Crystal & System & Method & Remark & Result \\
\hline
amorphous SiO2 surface with 4.1 OH groups per nm² & band of the Si-O stretch of OH bonded to Si (the higher in wavenumber of 2 such; 2 modes per cell) at the reacting site after the step O-H* + Hf(NEtMe)4 → O-Hf(NEtMe)3* + HNEtMe, cell area 1.5 nm² & r2SCAN+rVV10 & such values missed their lab check in r2SCAN+rVV10; one small patch, and a learned potential made the glass; the product may have lower forms & harmonic wavenumber of the band's lowest mode 971 cm-1; harmonic wavenumber of the band's highest mode 993 cm-1 \\
amorphous Si3N4 at surface coverages of 4.3 nm⁻² for NH2 and 4.3 nm⁻² for NH & band of the antisymmetric deformation of CH3 bonded to N (12 modes per cell) at the reacting site after the step N-H* + Hf(NMe2)4 → N-Hf(NMe2)3* + HNMe2, cell area 1.2 nm² & r2SCAN+rVV10 & such values missed their lab check in r2SCAN+rVV10; one small patch, and a learned potential made the glass; the product may have lower forms & harmonic wavenumber of the band's lowest mode 1452 cm-1; harmonic wavenumber of the band's highest mode 1507 cm-1; harmonic wavenumber (as seen by a field normal to the surface) 1484 cm-1; harmonic wavenumber (as seen by a field parallel to the surface) 1471 cm-1 \\
pristine Ge(001)(2×1) & band of the rock of CH3 bonded to Si (mixed with the wag of SiH2 bonded to C and Ge; 2 modes per cell) at the reacting site after the step SiH3CH3(g) → SiH2CH3* + H* (at the two atoms of one dimer (bare Ge and bare Ge)), cell area 2.6 nm² & r2SCAN+rVV10 & the product may have lower forms & harmonic wavenumber of the band's lowest mode 854 cm-1; harmonic wavenumber of the band's highest mode 884 cm-1; harmonic wavenumber (as seen by a field normal to the surface) 854 cm-1; harmonic wavenumber (as seen by a field parallel to the surface) 862 cm-1 \\
pristine Ir(111) slab & band of the scissor of CH2 bonded to C and Ir (2 modes per cell) at the reacting site after the step ZnEt* → Zn* + Et* (earlier: ZnEt2 dissociates at its bond to Et), cell area 1.0 nm² & r2SCAN+rVV10 & such values missed their lab check in r2SCAN+rVV10; noisy force constants; the product may have lower forms & harmonic wavenumber of the band's lowest mode 1416 cm-1; harmonic wavenumber of the band's highest mode 1427 cm-1 \\
Si(100)-(2×1) with coadsorbed OH and H (one pair per dimer, all OH along one edge of the dimer row) & band of the Hf-N stretch of N bonded to two C and Hf (3 modes per cell) at the reacting site after the step O-H* + Hf(NEtMe)4 → O-Hf(NEtMe)3* + HNEtMe, cell area 1.2 nm² & r2SCAN+rVV10 & the product may have lower forms & harmonic wavenumber of the band's lowest mode 519 cm-1; harmonic wavenumber of the band's highest mode 579 cm-1 \\
AlN(10-10), with one NH2 on each top Al and one H on each top N & band of the scissor of NH2 bonded to Al (mixed with the scissor of NH2 bonded to Hf; 4 modes per cell) at the reacting site before the step N-H* + N-Hf(NH2)3* → (N)2Hf(NH2)2* + NH3 (earlier: HfCl4 binds at N-H and loses Cl as HCl, then NH3 replaces the grafted group's Cl with NH2, releasing HCl (three times)), 0.9 nm² cell & r2SCAN+rVV10 & - & harmonic wavenumber of the band's lowest mode 1549 cm-1; harmonic wavenumber of the band's highest mode 1587 cm-1; harmonic wavenumber (as seen by a field normal to the surface) 1572 cm-1; harmonic wavenumber (as seen by a field parallel to the surface) 1553 cm-1 \\